First-principles data

AlB2-type ZrB2 [P6/mmm], neutral Zr vacancy, 24-atom cell, B-rich; PBE; defect formation energy: 2.73 eV